Computed values

crystal & system & method & Hirshfeld charge on the Os atom [e] & Hirshfeld charge on the S atom [e] & Hirshfeld spin population on the Os atom & Hirshfeld spin population on the S atom \\
\hline
gaseous OsS⁻ & quartet, anion of: osmium monosulfide & ωB97X-D3(BJ) & -0.48 & -0.52 & 2.59 & 0.41 \\